Computed values

DFT (LDA) predicts that trigonal PtS2 in P-3m1 has a lowest optical phonon frequency at Γ (imaginary shown as negative) of 290.6 cm-1.
DFT-r2SCAN gives ZrTiSe4 in P2/c a lowest optical phonon frequency at Γ (imaginary shown as negative) of -40.76 cm-1.